DFT results

formula & space group & functional & remark & result \\
\hline
Ni$_{5}$Rh$_{2}$Pt$_{5}$ & C2/m, no. 12 & r2SCAN & metallic, and in good metals electrons carry most of the heat & bulk over shear modulus 2.42; longitudinal sound speed 4.88 km/s; transverse sound speed 2.52 km/s; mean sound speed 2.82 km/s; Debye temperature 354 K; minimum lattice thermal conductivity 0.98 W/(m K) \\
C$_{6}$H$_{5}$Cl$_{3}$Se & P$\bar{1}$, no. 2 & r2SCAN+rVV10 & - & bulk modulus 13 GPa \\
Pd$_{5}$Pt$_{6}$Au & Immm, no. 71 & r2SCAN & - & mean Bader charge (Pd) 0.15 e; mean Bader charge (Pt) -0.12 e; mean Bader charge (Au) -0.01 e \\
Ra$_{3}$Mg$_{2}$As$_{4}$ & C2/m, no. 12 & r2SCAN+rVV10 & - & states at Fermi level with spin-orbit coupling 0.04 per eV per atom \\
Y$_{4}$NiAg & F$\bar{4}$3m, no. 216 & r2SCAN & - & interband ε2 (0.5 eV) 72; interband ε2 (0.75 eV) 42; interband ε2 (1 eV) 35; interband ε2 (1.25 eV) 32; interband ε2 (1.5 eV) 23; interband ε2 (2 eV) 22 \\
GdGaI & P$\bar{3}$m1, no. 164 & r2SCAN+rVV10 & - & states at Fermi level with spin-orbit coupling 0.11 per eV per atom \\
RbRuF6 & R-3m & r2SCAN & - & field gradient Vzz (Rb) 2.24 ×10²¹ V/m²; field gradient's asymmetry (Rb) 0.00; quadrupole coupling size (Rb) 7.23 MHz; highest NQR line (Rb) 3.62 MHz; field gradient Vzz (Ru) -0.62 ×10²¹ V/m²; field gradient's asymmetry (Ru) 0.00 \\
C$_{3}$H$_{10}$N$_{2}$O$_{5}$ & Pna2$_{1}$, no. 33 & r2SCAN+rVV10 & - & mean Bader basin volume (C) 5.2 Å³; mean Bader basin volume (H) 2.8 Å³; mean Bader basin volume (O) 16.2 Å³; mean Bader basin volume (N) 15.8 Å³ \\